Computed values

## Si(111), with one Cl on each top Si atom, after adsorbing 3.5 Cl per nm², removal of one surface atom as SiCl4(g), 1.15 nm² cell
RPBE//r2SCAN+rVV10 results
remark: not checked against measurements; a rebuilt layer, which a real surface needn't reach; an upper bound
E_rem, lowest value among the sites found, any ligands sourced from the surface: 0.05 eV